Simulation summary

When a Bi dopant on a Ti site in L12 TiRh$_3$ (25% Bi) is calculated with MS2, the electronic DOS in a window of about ±0.4 eV centered on the Fermi energy is 0.678 states/eV per atom.
We ran HSE06 on a neutral Cu-on-S antisite defect in tetragonal FeCu$_4$S$_4$ [I-42m] (36-atom cell) and found that its electronic DOS in a window of about ±0.4 eV centered on the Fermi energy is 0.192 states/eV per atom, its spin polarisation in the vicinity of the Fermi level is 78.94 %, its net spin magnetisation per cell is 17 μ_B and its largest on-site spin moment is 3.542 μ_B.